unsupported (011) nanosheet comprising 8 cationic layers of m-ZrO2 (P21/c), with 3 NH3 taken up on each face per 38 Å² cell by one-shot HSE06 on r2SCAN+rVV10 orbitals and geometries (remark: not checked against measurements; sensitive to the arrangement of H; the k-mesh can miss a band edge) => energy from the valence band maximum to the vacuum level (average of both surfaces) 4.91 eV, χ (mean of both faces) 0.74 eV, calculated band gap (counting any surface states) 4.17 eV
substrate-free HfO2 film 6 cation layers thick, cut parallel to the (100) plane of the tetragonal P42/nmc crystal, indexed on a 3.6 × 3.6 × 5.2 Å cell, bare by one-shot HSE06 on r2SCAN+rVV10 orbitals and geometries (remark: not checked against measurements; the film left that phase as it relaxed, and what it became depends on the search; the k-mesh can miss a band edge) => energy from the valence band maximum to the vacuum level (average of both surfaces) 6.74 eV, χ (mean of both faces) 1.30 eV, calculated band gap (counting any surface states) 5.44 eV
unsupported (-111) nanosheet comprising 6 cationic layers of m-Hf0.5Zr0.5O2 (P21/c), Hf and Zr in alternate planes, 2×1 cell, bare by one-shot HSE06 on r2SCAN+rVV10 orbitals and geometries (remark: not checked against measurements; the k-mesh can miss a band edge) => energy from the valence band maximum to the vacuum level (average of both surfaces) 7.58 eV, χ (mean of both faces) 2.44 eV, calculated band gap (counting any surface states) 5.14 eV